Relaxed structures from a DFT study of interstitial H at the (011) twin boundary in monoclinic HfO2

They can include metastable forms and reference structures, such as a clean host or a free molecule. Learned potentials proposed many of the starting structures, and made any amorphous part.

A periodic cell (HHf108O216, charge -1), relaxed in r2SCAN:
325
Lattice="9.3556 -7.3571 0 5.9847 7.3571 0 -0.0218 0.1695 32.8333" pbc="T T T"
O 9.645 -6.742 0.229
O 5.403 0.615 0.232
O 10.517 0.617 0.23
O 5.95 -1.961 1.114
O 11.063 -1.96 1.114
O 6.822 5.397 1.115
O 3.029 0.949 1.427
O 8.142 0.948 1.427
O 13.257 0.949 1.428
Hf 9.021 -5.006 1.467
O 8.328 -2.898 1.454
Hf 4.778 2.351 1.467
Hf 9.89 2.351 1.468
O 4.086 4.459 1.453
O 9.199 4.458 1.454
Hf 4.327 -0.868 1.655
Hf 9.44 -0.868 1.655
Hf 14.553 -0.868 1.655
O 10.746 -4.424 2.32
O 6.504 2.933 2.321
O 11.617 2.933 2.319
O 9.553 -6.731 2.691
O 5.309 0.626 2.693
O 10.423 0.626 2.692
Hf 6.781 -2.788 2.966
Hf 11.894 -2.788 2.966
Hf 7.652 4.569 2.966
O 2.707 -0.861 3.201
O 7.82 -0.861 3.201
O 12.933 -0.861 3.201
O 7.916 -4.646 3.367
Hf 2.064 1.173 3.353
Hf 7.177 1.172 3.354
Hf 12.291 1.172 3.353
O 3.674 2.712 3.367
O 8.788 2.711 3.367
O 5.005 -1.901 3.473
O 10.119 -1.901 3.473
O 5.876 5.457 3.473
O 10.343 -5.423 4.916
O 6.101 1.934 4.916
O 11.215 1.934 4.916
O 7.413 -2.728 4.995
O 12.526 -2.728 4.995
O 8.284 4.629 4.995
Hf 3.901 -1.235 5.062
Hf 9.014 -1.235 5.062
Hf 14.127 -1.235 5.062
O 3.234 0.802 5.153
O 8.348 0.802 5.153
O 13.461 0.802 5.153
Hf 8.554 -4.595 5.423
Hf 4.312 2.762 5.424
Hf 9.426 2.762 5.424
O 4.586 -3.001 6.034
O 9.699 -3.001 6.034
O 5.641 -0.644 5.97
O 10.754 -0.644 5.971
O 5.457 4.356 6.034
O 6.512 6.713 5.97
Hf 1.664 0.928 6.667
Hf 6.777 0.928 6.667
Hf 11.891 0.928 6.667
O 6.987 -4.488 6.914
Hf 6.351 -2.443 6.934
Hf 11.463 -2.444 6.934
O 2.745 2.869 6.914
O 7.858 2.869 6.914
Hf 7.221 4.913 6.933
O 2.803 -0.961 7.038
O 7.917 -0.961 7.038
O 13.03 -0.961 7.038
O 9.258 -5.543 7.223
O 5.015 1.814 7.224
O 10.13 1.815 7.223
O 5.209 -1.803 8.502
O 10.322 -1.803 8.504
O 6.08 5.555 8.502
O 2.308 0.969 8.688
O 7.423 0.969 8.687
O 12.536 0.969 8.688
Hf 8.118 -4.902 8.804
O 7.48 -2.857 8.814
O 12.591 -2.858 8.815
Hf 3.874 2.454 8.805
Hf 8.989 2.454 8.804
O 8.35 4.499 8.814
Hf 3.448 -0.916 9.068
Hf 8.562 -0.915 9.068
Hf 13.675 -0.916 9.068
O 9.883 -4.345 9.695
O 5.641 3.01 9.693
O 10.754 3.012 9.694
O 8.827 -6.702 9.756
O 4.585 0.655 9.756
O 9.7 0.656 9.756
Hf 11.028 -2.75 10.315
Hf 5.915 -2.749 10.313
Hf 6.784 4.607 10.312
O 1.878 -0.792 10.575
O 6.991 -0.791 10.575
O 12.104 -0.79 10.577
O 7.055 -4.62 10.731
Hf 1.211 1.245 10.677
Hf 6.323 1.246 10.678
Hf 11.439 1.247 10.676
O 2.812 2.735 10.733
O 7.926 2.734 10.731
O 4.124 -1.924 10.809
O 9.239 -1.918 10.812
O 4.992 5.432 10.806
O 9.462 -5.443 12.252
O 5.215 1.911 12.254
O 10.332 1.91 12.254
O 6.553 -2.701 12.359
O 11.662 -2.702 12.362
Hf 3.049 -1.163 12.382
Hf 8.16 -1.162 12.384
Hf 13.275 -1.16 12.383
O 7.425 4.651 12.356
O 2.403 0.87 12.53
O 7.517 0.871 12.528
O 12.632 0.875 12.529
Hf 7.689 -4.552 12.768
Hf 3.44 2.802 12.774
Hf 8.558 2.8 12.768
O 4.919 -0.618 13.032
O 10.025 -0.615 13.047
O 5.795 6.741 13.015
O 8.839 -2.922 13.402
O 4.596 4.435 13.397
O 9.711 4.432 13.404
Hf 0.783 0.873 14.078
Hf 5.893 0.879 14.081
Hf 11.015 0.879 14.084
O 6.139 -4.438 14.277
O 11.248 -4.445 14.283
Hf 5.442 -2.335 14.278
Hf 10.555 -2.333 14.283
O 2.087 -0.95 14.3
O 7.198 -0.939 14.307
O 12.311 -0.935 14.303
O 7.006 2.907 14.271
Hf 6.315 5.018 14.27
O 8.516 -5.381 14.61
O 4.27 1.969 14.612
O 9.388 1.975 14.613
O 4.815 -0.602 15.488
O 9.938 -0.58 15.511
O 5.703 6.767 15.461
Hf 7.381 -4.605 16.048
O 6.604 -2.677 16.078
O 11.729 -2.676 16.065
Hf 2.948 -1.051 16.139
Hf 8.057 -1.025 16.144
Hf 13.196 -1.043 16.143
O 1.946 0.936 16.139
O 7.038 0.958 16.143
O 12.166 0.968 16.133
Hf 3.145 2.747 16.065
Hf 8.245 2.737 16.051
O 7.473 4.664 16.066
O 9.112 -2.885 16.237
O 4.875 4.448 16.224
O 3.997 -2.904 16.265
O 8.539 -5.407 17.508
O 9.391 1.948 17.522
O 4.266 1.961 17.546
Hf 5.363 -2.54 17.821
Hf 10.473 -2.53 17.791
Hf 6.213 4.783 17.808
O 6.139 -4.511 17.942
O 11.212 -4.499 17.885
O 1.751 -1.046 17.897
O 6.873 -1.013 17.898
O 11.987 -1.006 17.866
O 6.996 2.835 17.942
Hf 0.789 0.85 18.035
Hf 11.015 0.872 18.035
O 14.574 -0.732 18.121
Hf 5.875 0.893 18.087
O 4.375 -0.712 18.236
O 9.486 -0.712 18.238
O 8.886 -3.108 19.011
O 4.636 4.269 19.016
O 9.765 4.264 19.036
Hf 7.697 -4.703 19.382
Hf 8.549 2.692 19.4
Hf 3.319 2.728 19.451
O 2.335 0.8 19.563
O 7.433 0.804 19.614
O 12.508 0.807 19.579
Hf 8.062 -1.257 19.71
Hf 2.946 -1.249 19.716
Hf 13.226 -1.211 19.695
O 6.505 -2.689 19.813
O 11.683 -2.593 19.788
O 7.38 4.654 19.818
O 9.157 -6.092 19.886
O 5.051 1.55 19.933
O 10.168 1.523 19.905
H 10.702 -4.51 20.202
O 4.272 -1.579 21.229
O 9.376 -1.64 21.221
O 5.131 5.736 21.239
O 7.037 -4.664 21.402
Hf 1.203 1.357 21.416
O 7.91 2.695 21.412
Hf 11.431 1.239 21.485
Hf 6.307 1.251 21.506
O 2.996 2.704 21.532
O 7.005 -0.774 21.605
O 12.122 -0.759 21.6
O 1.893 -0.741 21.577
Hf 11.019 -2.773 21.776
Hf 5.88 -2.727 21.822
Hf 6.763 4.639 21.83
O 10.633 3.075 22.22
O 5.594 3.073 22.319
O 9.807 -4.281 22.359
O 8.909 -6.63 22.586
O 9.793 0.701 22.601
O 4.715 0.695 22.671
Hf 3.438 -0.819 23.047
Hf 13.688 -0.824 23.049
Hf 8.582 -0.857 23.051
O 7.456 -2.811 23.281
O 12.584 -2.782 23.306
O 8.337 4.559 23.284
Hf 8.122 -4.844 23.375
Hf 3.896 2.538 23.399
Hf 8.994 2.525 23.358
O 2.331 1.063 23.492
O 7.455 1.058 23.49
O 12.531 1.067 23.481
O 5.086 -1.948 23.644
O 10.232 -1.929 23.621
O 5.984 5.454 23.651
O 9.35 -5.267 24.947
O 10.242 2.125 24.921
O 5.152 2.123 24.966
O 2.798 -0.889 25.098
O 7.911 -0.9 25.089
O 13.029 -0.87 25.1
Hf 6.338 -2.343 25.183
Hf 11.465 -2.334 25.173
Hf 7.218 5.019 25.193
O 7.003 -4.371 25.29
O 2.77 2.99 25.298
O 7.882 2.991 25.288
Hf 1.664 1.027 25.495
Hf 6.782 1.024 25.504
Hf 11.887 1.03 25.502
O 10.659 -0.521 25.942
O 5.553 -0.525 25.954
O 6.43 6.835 25.971
O 4.712 -2.895 26.345
O 9.822 -2.896 26.32
O 5.584 4.467 26.345
Hf 8.586 -4.443 26.743
Hf 4.35 2.915 26.749
Hf 9.455 2.915 26.738
O 3.229 0.957 26.97
O 8.345 0.952 26.966
O 13.451 0.96 26.976
Hf 3.903 -1.058 27.059
Hf 9.018 -1.066 27.053
Hf 14.129 -1.056 27.061
O 7.446 -2.519 27.16
O 12.56 -2.514 27.159
O 8.318 4.839 27.161
O 10.203 -5.57 27.34
O 11.066 1.776 27.335
O 5.96 1.771 27.352
O 10.25 -1.355 28.655
O 5.138 -1.346 28.66
O 6.006 6.007 28.665
O 7.943 -4.481 28.759
O 3.702 2.876 28.762
O 8.814 2.873 28.755
Hf 2.143 1.432 28.852
Hf 7.26 1.429 28.856
Hf 12.369 1.433 28.852
O 2.765 -0.621 28.964
O 7.88 -0.622 28.963
O 12.991 -0.62 28.965
Hf 6.772 -2.512 29.162
Hf 11.887 -2.513 29.162
Hf 7.642 4.845 29.164
O 5.556 -4.081 29.532
O 10.673 -4.081 29.54
O 6.432 3.275 29.541
O 0.698 0.894 30.314
O 5.815 0.893 30.323
O 10.923 0.893 30.311
Hf 4.293 -0.692 30.516
Hf 9.406 -0.694 30.515
Hf 14.519 -0.692 30.518
O 8.316 -2.666 30.625
O 4.075 4.692 30.627
O 9.188 4.69 30.624
O 3.319 1.207 30.679
O 8.433 1.207 30.68
O 13.543 1.208 30.678
Hf 9.09 -4.635 30.752
Hf 4.848 2.722 30.754
Hf 9.961 2.722 30.752
O 5.92 -1.76 31.039
O 11.034 -1.758 31.038
O 6.792 5.6 31.041
O 10.471 -4.268 32.294
O 6.228 3.089 32.296
O 11.344 3.089 32.289
O 3.154 -0.775 32.418
O 8.268 -0.775 32.417
O 13.38 -0.774 32.419
Hf 2.141 1.225 32.433
Hf 7.254 1.225 32.433
Hf 12.369 1.225 32.435
O 7.857 -4.491 32.498
Hf 7.059 -2.569 32.509
Hf 12.171 -2.57 32.509
O 3.614 2.866 32.498
O 8.728 2.866 32.498
Hf 7.93 4.788 32.51

A periodic cell (HHf108O216, charge -1), relaxed in r2SCAN:
325
Lattice="9.3556 -7.3571 0 5.9847 7.3571 0 -0.0218 0.1695 32.8333" pbc="T T T"
O 9.483 -6.577 0.168
O 5.241 0.78 0.168
O 10.354 0.78 0.168
O 5.786 -1.8 1.055
O 10.899 -1.8 1.055
O 6.657 5.557 1.055
Hf 8.853 -4.848 1.42
O 8.164 -2.739 1.397
O 2.867 1.103 1.372
O 7.98 1.103 1.372
O 13.093 1.103 1.372
Hf 4.611 2.51 1.42
Hf 9.724 2.51 1.42
O 3.922 4.618 1.398
O 9.035 4.618 1.398
Hf 4.162 -0.713 1.601
Hf 9.275 -0.712 1.602
Hf 14.388 -0.713 1.602
O 5.471 -4.268 2.256
O 10.585 -4.268 2.256
O 6.343 3.089 2.257
O 9.389 -6.576 2.633
O 5.146 0.782 2.633
O 10.26 0.782 2.634
Hf 6.615 -2.629 2.91
Hf 11.729 -2.629 2.911
Hf 7.486 4.728 2.912
O 2.541 -0.705 3.142
O 7.654 -0.704 3.142
O 12.767 -0.704 3.143
O 7.753 -4.49 3.305
Hf 1.9 1.329 3.297
Hf 7.013 1.329 3.298
Hf 12.127 1.329 3.298
O 3.51 2.868 3.306
O 8.624 2.867 3.306
O 4.838 -1.746 3.411
O 9.952 -1.746 3.412
O 5.709 5.612 3.412
O 10.18 -5.262 4.851
O 7.247 -2.572 4.931
O 12.361 -2.572 4.932
O 5.937 2.095 4.852
O 11.05 2.096 4.852
O 8.118 4.784 4.933
Hf 3.734 -1.077 5.006
Hf 8.848 -1.076 5.007
Hf 13.961 -1.076 5.008
O 3.07 0.96 5.091
O 8.183 0.96 5.091
O 13.296 0.96 5.091
Hf 8.39 -4.437 5.365
Hf 4.148 2.92 5.367
Hf 9.261 2.92 5.367
O 5.477 -0.487 5.902
O 10.59 -0.486 5.903
O 6.348 6.871 5.905
O 4.42 -2.843 5.971
O 9.533 -2.843 5.971
O 5.291 4.514 5.973
Hf 1.499 1.087 6.606
Hf 6.611 1.085 6.607
Hf 11.725 1.087 6.607
O 6.822 -4.331 6.849
O 2.578 3.026 6.849
Hf 6.186 -2.287 6.872
Hf 11.298 -2.285 6.875
O 7.69 3.026 6.852
Hf 7.055 5.071 6.878
O 2.638 -0.804 6.97
O 7.752 -0.805 6.97
O 12.865 -0.804 6.97
O 9.093 -5.385 7.156
O 4.849 1.971 7.158
O 9.962 1.972 7.157
O 5.044 -1.642 8.432
O 10.155 -1.642 8.434
O 5.914 5.714 8.436
O 2.143 1.127 8.62
O 7.253 1.122 8.62
O 12.371 1.127 8.618
Hf 7.955 -4.746 8.743
O 7.314 -2.7 8.747
O 12.426 -2.699 8.745
Hf 3.71 2.616 8.745
Hf 8.819 2.612 8.743
O 8.185 4.658 8.752
Hf 3.282 -0.755 9
Hf 8.396 -0.758 9.005
Hf 13.51 -0.757 9.005
O 9.719 -4.186 9.625
O 5.473 3.168 9.632
O 10.584 3.173 9.623
O 8.664 -6.544 9.686
O 4.417 0.815 9.691
O 9.532 0.813 9.683
Hf 5.749 -2.594 10.242
Hf 10.865 -2.59 10.252
Hf 6.617 4.766 10.259
O 1.711 -0.634 10.499
O 6.822 -0.635 10.51
O 11.934 -0.633 10.502
Hf 10.405 -5.952 10.611
Hf 6.155 1.401 10.616
Hf 11.27 1.402 10.608
O 6.883 -4.466 10.657
O 9.072 -1.762 10.744
O 3.97 -1.748 10.738
O 2.65 2.896 10.66
O 7.755 2.882 10.661
O 4.821 5.585 10.738
O 9.271 -5.282 12.171
O 5.057 2.058 12.2
O 10.158 2.062 12.172
O 6.378 -2.551 12.288
O 11.502 -2.546 12.283
Hf 2.887 -1.01 12.303
Hf 7.993 -1.012 12.321
Hf 13.107 -1.016 12.32
O 7.254 4.811 12.284
O 2.231 1.037 12.442
O 7.336 1.021 12.466
O 12.455 1.022 12.459
Hf 7.502 -4.387 12.697
Hf 3.282 2.96 12.705
Hf 8.377 2.956 12.7
O 4.716 -0.467 13.035
O 9.854 -0.476 12.994
O 5.589 6.897 12.962
O 8.67 -2.767 13.339
O 4.434 4.582 13.348
O 9.534 4.582 13.308
Hf 9.913 -6.292 13.99
Hf 5.74 1.03 14.034
Hf 10.845 1.022 14.005
O 5.957 -4.308 14.198
O 11.079 -4.269 14.168
Hf 5.263 -2.239 14.232
Hf 10.39 -2.194 14.238
O 1.808 -0.76 14.164
O 7.027 -0.796 14.23
O 12.133 -0.8 14.243
O 6.853 3.091 14.245
Hf 6.128 5.173 14.288
O 8.315 -5.196 14.534
O 9.178 2.047 14.492
O 4.086 2.091 14.561
H 2.17 -0.476 15.076
O 14.855 -0.386 15.401
O 4.737 -0.49 15.495
O 9.798 -0.442 15.476
Hf 7.189 -4.498 16
O 11.623 -2.577 16.023
O 6.524 -2.547 16.019
Hf 7.898 -0.875 16.043
O 1.536 1.271 16.048
Hf 2.88 2.797 15.985
Hf 8.186 2.914 15.98
O 9.989 4.272 15.986
Hf 13.029 -0.903 16.063
O 6.895 1.106 16.076
O 11.995 1.099 16.075
O 4.843 4.681 16.145
O 7.451 4.844 16.064
O 9.02 -2.727 16.184
Hf 3.277 -1.239 16.57
O 8.359 -5.246 17.482
O 9.22 2.035 17.501
O 4.116 2.089 17.46
Hf 10.334 -2.378 17.741
Hf 6.141 5 17.736
Hf 5.337 -2.417 17.805
O 11.882 -0.871 17.826
O 6.812 -0.839 17.839
O 5.963 -4.434 17.919
O 11.091 -4.342 17.94
O 1.651 -0.824 17.918
O 6.86 3.013 17.889
Hf 10.017 -6.311 17.97
Hf 10.888 1.024 18.012
Hf 5.797 1.07 17.996
O 14.493 -0.539 18.182
O 9.434 -0.561 18.305
O 4.337 -0.463 18.381
O 9.543 4.485 18.837
O 4.518 4.447 18.922
O 8.747 -2.93 18.97
Hf 7.541 -4.506 19.338
Hf 3.311 2.885 19.341
Hf 8.409 2.879 19.336
Hf 13.063 -1.089 19.643
O 12.416 0.94 19.585
O 2.203 0.995 19.599
O 7.314 0.969 19.584
Hf 7.941 -1.084 19.668
Hf 2.81 -1.047 19.718
O 6.376 -2.535 19.807
O 11.512 -2.525 19.783
O 7.246 4.818 19.8
O 9.164 -5.664 19.869
O 4.976 1.793 19.868
O 10.067 1.761 19.876
O 4.095 -1.498 21.221
O 9.227 -1.45 21.207
O 4.982 5.902 21.194
O 6.88 -4.505 21.378
Hf 1.06 1.421 21.441
Hf 6.183 1.41 21.445
O 2.64 2.877 21.379
O 7.758 2.862 21.381
Hf 11.29 1.4 21.451
O 1.729 -0.604 21.581
O 6.844 -0.613 21.573
O 11.959 -0.617 21.576
Hf 5.747 -2.578 21.796
Hf 10.863 -2.562 21.776
Hf 6.611 4.782 21.783
O 9.615 -4.117 22.19
O 5.384 3.234 22.22
O 10.499 3.229 22.221
O 4.518 0.859 22.545
O 8.774 -6.495 22.571
O 9.641 0.86 22.571
Hf 3.305 -0.685 23.027
Hf 8.417 -0.685 23.017
Hf 13.531 -0.683 23.012
Hf 7.977 -4.675 23.315
O 7.316 -2.647 23.257
O 12.427 -2.645 23.254
Hf 3.73 2.685 23.315
Hf 8.844 2.684 23.318
O 8.182 4.715 23.255
O 2.172 1.227 23.441
O 7.283 1.224 23.441
O 12.4 1.224 23.44
O 4.953 -1.768 23.618
O 10.06 -1.781 23.609
O 5.817 5.582 23.608
O 9.216 -5.073 24.881
O 4.966 2.269 24.881
O 10.083 2.278 24.885
O 2.639 -0.725 25.054
O 7.752 -0.725 25.054
O 12.864 -0.725 25.05
O 6.849 -4.214 25.247
Hf 6.193 -2.184 25.159
Hf 11.303 -2.183 25.15
O 2.607 3.146 25.245
O 7.718 3.144 25.245
Hf 7.058 5.174 25.151
Hf 1.504 1.189 25.455
Hf 6.618 1.187 25.456
Hf 11.731 1.188 25.455
O 5.394 -0.362 25.916
O 10.504 -0.361 25.908
O 6.262 6.997 25.907
O 4.553 -2.735 26.299
O 9.666 -2.734 26.298
O 5.421 4.621 26.292
Hf 8.427 -4.284 26.695
Hf 4.183 3.072 26.694
Hf 9.297 3.073 26.695
O 3.069 1.116 26.921
O 8.183 1.116 26.922
O 13.297 1.116 26.92
Hf 3.744 -0.9 27.019
Hf 8.859 -0.899 27.017
Hf 13.97 -0.899 27.014
O 7.288 -2.357 27.112
O 12.4 -2.357 27.111
O 8.157 5 27.11
O 10.039 -5.421 27.286
O 5.799 1.939 27.286
O 10.911 1.936 27.287
O 4.978 -1.19 28.612
O 10.092 -1.188 28.61
O 5.849 6.167 28.608
O 7.782 -4.323 28.705
O 3.54 3.034 28.704
O 8.653 3.035 28.706
Hf 1.983 1.591 28.804
Hf 7.096 1.591 28.804
Hf 12.21 1.591 28.804
O 2.606 -0.462 28.913
O 7.72 -0.462 28.913
O 12.833 -0.462 28.912
Hf 6.61 -2.354 29.118
Hf 11.724 -2.354 29.116
Hf 7.481 5.003 29.116
O 5.395 -3.922 29.478
O 10.508 -3.922 29.477
O 6.266 3.435 29.479
O 9.89 -6.305 30.255
O 5.648 1.053 30.256
O 10.762 1.053 30.257
Hf 4.131 -0.532 30.47
Hf 9.245 -0.531 30.47
Hf 14.358 -0.532 30.468
O 8.157 -2.509 30.573
O 3.155 1.369 30.625
O 8.269 1.369 30.626
O 13.382 1.369 30.625
O 3.914 4.848 30.572
O 9.028 4.848 30.573
Hf 8.931 -4.476 30.703
Hf 4.689 2.881 30.703
Hf 9.802 2.881 30.703
O 5.762 -1.597 30.985
O 10.875 -1.597 30.984
O 6.632 5.76 30.984
O 10.322 -4.105 32.225
O 6.079 3.252 32.226
O 11.193 3.252 32.226
O 7.701 -4.333 32.447
O 2.992 -0.616 32.361
O 8.106 -0.616 32.361
O 13.219 -0.616 32.36
Hf 1.981 1.384 32.383
Hf 7.094 1.384 32.383
Hf 12.207 1.384 32.382
O 3.459 3.024 32.447
O 8.572 3.024 32.447
Hf 6.896 -2.415 32.458
Hf 12.009 -2.414 32.457
Hf 7.766 4.943 32.458
